Simulation summary

α-cristobalite SiO2(101) with 4.9 single silanols per nm², reaction O-SiMe2(NMe2)* + MeOH → O-SiMe2(OMe)* + HNMe2 (co-reactant's ligand exchange; following O-H* + SiMe2(NMe2)2 → O-SiMe2(NMe2)* + HNMe2; the grafted Si is bonded to one O of the surface), 1.63 nm² cell by rev-vdW-DF2//r2SCAN+rVV10 (remark: r2SCAN+rVV10 missed its lab check on barriers; a higher saddle may lie on the way; the by-product is still bonded) -> reverse barrier from the adsorbed products 0.07 eV
V_O near the GeO$_{2}$/Ge(001) interface, 0.6 Å into the amorphous GeO2 from interface 1, total charge 0, reaction: Ge-Ge + HF → Ge-F + H-Ge by DFT-r2SCAN (remark: one path at one site in one model; the bonds that change differ from those named; may include a change elsewhere in the stack; the products have a lower arrangement; not checked against measurements) -> E$_{TS}$ − E$_{FS}$ 1.65 eV, reaction energy -0.70 eV
V_O near the a-HfO$_{2}$/a-InGa$_{3}$Zn$_{2}$O$_{8}$ interface, 1.0 Å into the amorphous HfO2 from interface 1, total charge 0, reaction: the O vacancy + H2 → 2 H on its cations by r2SCAN+rVV10 (remark: one path at one site in one model; the H2 is bound to the site; not checked against measurements) -> E$_{TS}$ − E$_{FS}$ 1.55 eV
amorphous HfO$_{2}$ with 6.7×10¹⁴ OH/cm², reaction O-H* + ZrCp(NMe2)3 → O-Zr(C5H5)(NMe2)2* + HNMe2 (first ligand exchange), lateral cell area of 1.19 nm² by HSE06-D3(BJ)//r2SCAN+rVV10 (remark: r2SCAN+rVV10 missed its lab check on barriers; a barrierless path may exist; one patch of a glass that a learned potential made; other bonds change too) -> reverse barrier from the adsorbed products 0.61 eV, overall activation energy, largest rise from any state to a later one, with desorption included 0.45 eV
an N dangling bond (backed by two Si) near the interface of nitrided SiO2 on Si0.75Ge0.25(110) strained to Si, 0.3 Å into the amorphous SiO2 from interface 2, total charge +1, reaction: N-H + H in a bond of the channel → bare N + H2 by DFT-HSE06 (remark: one path at one site in one model; the atom ends bonded to another, not bare; a route with other bond changes is lower; not checked against measurements) -> E$_{TS}$ − E$_{FS}$ 1.80 eV
threefold-coordinated Si atom bonded to two Si and one O, close to the interface of HfO$_{2}$/SiO$_{2}$ on Si(001), 0.5 Å into the Si from interface 4, the lower (001) face of Si against SiO2, total charge 0, reaction: Si-H + H2O → Si-OH + H2 by HISS (remark: one path at one site in one model; the products have a lower arrangement; not checked against measurements) -> E$_{TS}$ − E$_{FS}$ 1.53 eV
bare tetragonal SrTiO3(001), TiO2-ended, etch step NF3(g) → F (on 1 Ti) + NF2 (on 1 Ti), where the NF2 is held only through its F, with no bond from its N to the surface (NF3 breaking its N-F bond), 1.21 nm² cell by RPBE//r2SCAN+rVV10 (remark: not checked against measurements; a far lower form of the product probably exists; its electronic state is in doubt) -> E$_{b}$,rev 1.13 eV
bare MgO(100), etch step PF3(g) → F (on 2 Mg) + PF2 (on 2 Mg and 1 O) (PF3 breaking its P-F bond), 1.41 nm² cell by rev-vdW-DF2//r2SCAN+rVV10 (remark: not checked against measurements; the path starts from an adduct; the product is barely a minimum; the saddle covers only a later part of the step; the saddle covers only part of the step; the saddle may be that of another motion) -> E$_{a}$ (reverse) 0.00 eV
H-covered Si(001)-2×1, with one P atom just under the site, reaction BH3(g) + H* → BH2* + H2(g) (exchange with a surface group; the two bonds swap partners) at a surface Si atom, lateral cell area of 2.36 nm² by HSE06-D3(BJ)//r2SCAN+rVV10 (remark: not checked against measurements; a higher saddle may lie on the way; a state may be no true minimum; its electronic state is in doubt; the saddle covers only a later part of the step) -> reverse barrier from the adsorbed products 0.10 eV
Si(001)/SiO$_{2}$ interface, model 3, Si dangling bond (backed by three Si, a model of the Pb1 centre) near the interface, 1.0 Å into the Si from interface 1, total charge +1, reaction: Si-H → bare Si + H in a nearby bond by HISS (remark: one path at one site in one model; the same calculation in HSE06 missed its lab check) -> E$_{TS}$ − E$_{FS}$ 0.64 eV
biaxially strained (−3.0%) clean Ge(001)-(2×1), reaction BH3(g) → BH2* + H* (dissociative adsorption) at the two atoms of one dimer (bare Ge and bare Ge), lateral cell area of 2.41 nm² by HSE06-D3(BJ)//r2SCAN+rVV10 (remark: r2SCAN+rVV10 missed its lab check on barriers; other bonds change too) -> energy barrier of the reverse step 0.16 eV
4H-SiC(0001) with H on all other sites, reaction SiCl3CH3(g) → SiCl2CH3* + Cl* (dissociative adsorption) at two neighbouring top atoms (bare Si and bare Si), lateral cell area of 0.98 nm² by rev-vdW-DF2//r2SCAN+rVV10 (remark: r2SCAN+rVV10 missed its lab check on barriers; a spin crossing wasn't calculated) -> energy barrier of the reverse step 2.29 eV
β-Si3N4(0001) with 6.0 F and 6.0 NH per nm², etch step (*N)SiF3 + *Si-F → *N-*Si + SiF4(g), where the two that stay were already bonded before the step (SiF4 leaving, with a neighbour's F; once the site has reacted with 2 HF), 1.50 nm² cell by RPBE//r2SCAN+rVV10 (remark: r2SCAN+rVV10 missed its lab check on barriers; a higher saddle may lie on the way; the product is barely a minimum; the saddle covers only part of the step) -> reverse barrier from the adsorbed products 0.17 eV
Si(100)-(2×1) surface with every surface dimer terminated by one Br per atom, etch step (*Si)2(*SiBr)SiBr + HBr(g) → (*Si)(*SiBr)SiBr2 + *SiH (HBr breaking the Si-Si back bond), A = 1.18 nm² per surface cell by ωB97M-V//r2SCAN+rVV10 (remark: r2SCAN+rVV10 missed its lab check on barriers; a higher saddle may lie on the way; other bonds change too; the product probably lies well above its usual form) -> E$_{b}$,rev 1.11 eV
near-interface N dangling bond back-bonded to two Si and one Ga for Si$_{3}$N$_{4}$ on polar GaN faces, 1.3 Å into the amorphous Si3N4 from interface 1, the Ga face, (0001), of GaN against Si3N4, total charge 0, reaction: N-H + H′2 → N-H′ + HH′ by RPBE (remark: one path at one site in one model; an end point may not be fully relaxed; more than one step, with one saddle converged; the path dips below its end; not checked against measurements) -> E$_{TS}$ − E$_{FS}$ 1.23 eV
an O vacancy near the interface of HfO2/SiO2 on Si0.75Ge0.25(001) strained to Si, 2.6 Å into the amorphous SiO2 from interface 1, the upper (001) face of Si0.75Ge0.25 against SiO2, total charge 0, reaction: among the atoms of Si-Si + H2, a step that breaks H-H and forms Hf-O, Si-H and Si-H by HISS (remark: one path at one site in one model; a more direct path may be much lower; not checked against measurements) -> E$_{TS}$ − E$_{FS}$ 4.26 eV
a C dangling bond (backed by three Si, a C adatom over a second-layer C) near the interface of nitrided SiO2 on the polar faces of 4H-SiC, 0.5 Å into the amorphous SiO2 from interface 1, the Si face, (0001), of 4H-SiC against nitrided SiO2, total charge +1, reaction: C-H + H on an anion → bare C + H2 by DFT-r2SCAN (remark: one path at one site in one model; the bonds that change differ from those named; an end point may not be fully relaxed; more than one step, with one saddle converged; the same calculation in HSE06 missed its lab check) -> E$_{TS}$ − E$_{FS}$ 0.98 eV
an O vacancy near the interface of amorphous SiO2 on amorphous InGaZnO4, 3.1 Å into the amorphous InGaZnO4 from interface 2, total charge +2, reaction: H in the O vacancy + H on a nearby anion → the vacancy + H2 by DFT-HSE06 (remark: one path at one site in one model; the H2 is bound to the site; the end is hardly a minimum; not checked against measurements) -> E$_{TS}$ − E$_{FS}$ 0.01 eV
NiAl(110) with 4.3 Cl per nm² on its terrace, etch step *NiCl + *Cl → NiCl2(g) (the Ni is an adatom, and takes Cl from the terrace), 0.92 nm² cell by RPBE//r2SCAN+rVV10 (remark: not checked against measurements; the product is barely a minimum) -> reverse barrier from the adsorbed products -0.02 eV
NH$_{2}$/NH$_{3}$-terminated AlN(0001) (3:1 ratio, all topmost Al sites occupied), etch step *Al + *NH2 + HF(g) → *Al-F + NH3(g) (HF turning NH2 into NH3), 1.00 nm² slab model by rev-vdW-DF2//r2SCAN+rVV10 (remark: not checked against measurements; a higher saddle may lie on the way; the polar slab has an unscreened field; the saddle covers only a later part of the step; the saddle covers only part of the step) -> reverse barrier from the adsorbed products 1.14 eV
a regular O atom near the interface of amorphous HfO2 on amorphous InGaZnO4, 1.8 Å into the amorphous HfO2 from interface 2, total charge +1, reaction: O-H → H on another O, sought towards the channel's middle by DFT-HSE06 (remark: one path at one site in one model; the products have a lower arrangement; not checked against measurements) -> E$_{TS}$ − E$_{FS}$ 0.13 eV, reaction energy 0.72 eV
regular network O atom close to the interface of amorphous Al$_{2}$O$_{3}$ on amorphous InGaZn$_{4}$O$_{7}$, 3.7 Å into the amorphous InGaZn4O7 from interface 1, total charge +1, reaction: O-H → H on another O, sought towards the channel's middle by DFT-r2SCAN (remark: one path at one site in one model; not checked against measurements) -> E$_{TS}$ − E$_{FS}$ 0.12 eV
Si$_{0.5}$Ge$_{0.5}$(001) 2×1 surface with spectator H adatoms away from the reaction site, its in-plane lattice fixed to that of Si (−2.0% strain), reaction Ge2H6(g) → GeH3* + GeH3* (dissociative adsorption; GeH3 goes to the Si atom and GeH3 to the Ge atom) at the two atoms of one dimer (bare Si and bare Ge), lateral cell area of 2.36 nm² by HSE06-D3(BJ)//r2SCAN+rVV10 with a ωB97M-V cluster correction (remark: r2SCAN+rVV10 missed its lab check on barriers; a lower path may exist; one random arrangement of the alloy; other bonds change too; the product isn't quite the equation's) -> energy barrier of the reverse step 1.39 eV
V_O near the a-HfO$_{2}$/a-SiO$_{2}$ interface, 1.2 Å into the amorphous HfO2 from interface 1, total charge +1, reaction: H in the O vacancy → the vacancy + H on a nearby anion by DFT-HSE06 (remark: one path at one site in one model; the products have a lower arrangement; not checked against measurements) -> E$_{TS}$ − E$_{FS}$ 0.17 eV, reaction energy 2.80 eV
N(Si)2 dangling-bond defect near the Si(001)/Si$_{3}$N$_{4}$ interface, 1.6 Å into the amorphous Si3N4 from interface 2, total charge +1, reaction: N-H → bare N + H in a nearby bond by DFT-r2SCAN (remark: one path at one site in one model; the atom ends bonded to another, not bare; a carrier stays in the bands, so the reacting atoms have another charge; not checked against measurements) -> E$_{TS}$ − E$_{FS}$ 1.02 eV, reaction energy 2.02 eV
Co(0001) bearing 4.8 terrace Br per nm², etch step *CoBr + *Br → CoBr2(g) (the Co is an adatom, and takes Br from the terrace), A = 0.84 nm² per surface cell by rev-vdW-DF2//r2SCAN+rVV10 (remark: not checked against measurements; the product is barely a minimum) -> reverse barrier from the adsorbed products -0.01 eV
V_O near the a-HfO$_{2}$/a-Al$_{2}$O$_{3}$ interface, 0.9 Å into the amorphous Al2O3 from interface 1, total charge 0, reaction: the O vacancy + H2 → 2 H on its cations by r2SCAN+rVV10 (remark: one path at one site in one model; the products have a lower arrangement; not checked against measurements) -> E$_{TS}$ − E$_{FS}$ 1.22 eV, reaction energy -1.07 eV
an As dangling bond (backed by two Ga and one Al) near the interface of Al2O3 on As-terminated GaAs(001), 1.0 Å into the GaAs from interface 2, the lower As-terminated (001) face of GaAs against Al2O3, total charge +1, reaction: As-H + H on an anion → bare As + H2 by DFT-r2SCAN (remark: one path at one site in one model; the bonds that change differ from those named; an end point may not be fully relaxed; more than one step, with one saddle converged; a lower spin state wasn't relaxed; not checked against measurements) -> E$_{TS}$ − E$_{FS}$ 1.89 eV
a regular O atom near the interface of amorphous Al2O3 on amorphous InGa3Zn2O8, 0.8 Å into the amorphous InGa3Zn2O8 from interface 2, total charge +1, reaction: O-H → H on another O, sought towards the channel's middle by DFT-HSE06 (remark: one path at one site in one model; an end point may not be fully relaxed; a higher saddle may be missing; not checked against measurements) -> E$_{TS}$ − E$_{FS}$ 0.59 eV
regular network O atom close to the interface of amorphous HfO$_{2}$ on amorphous In$_{3}$GaZn$_{2}$O$_{8}$, 4.0 Å into the amorphous In3GaZn2O8 from interface 1, total charge +1, reaction: O-H → H on another O, sought towards the channel's middle by HISS (remark: one path at one site in one model; the products have a lower arrangement; not checked against measurements) -> E$_{TS}$ − E$_{FS}$ 0.50 eV, reaction energy -0.22 eV
adsorbate-free Ru(0001), reaction AlMe2* → AlMe* + Me* (further dissociation; following AlMe3 → AlMe2* + Me*; the grafted Al is bonded to three Ru of the surface), lateral cell area of 1.01 nm² by RPBE//r2SCAN+rVV10 (remark: not checked against measurements; a higher saddle may lie on the way; a ligand had already left the adsorbed group, unlike in the equation; other bonds change too; the starting fragment isn't quite the equation's; the surface rearranged as it relaxed) -> energy barrier of the reverse step 0.30 eV
adsorbate-free Rh(111), reaction AlHMe2 → AlMe2* + H* (dissociative adsorption), lateral cell area of 0.99 nm² by r2SCAN+rVV10 (remark: this method missed its lab check on barriers; a higher saddle may lie on the way; other bonds change too; r2SCAN+rVV10's magnetism here may be an artefact; the saddle covers only a later part of the step) -> energy barrier of the reverse step 0.09 eV